First-principles data

According to HSE06, a (0001)-oriented Mg4Pt2Ag surface (space group R-3m) (thickness t = 14.2 Å) has a density of states N(E) averaged over approximately E_F ± 0.2 eV of 0.304 states/eV per atom.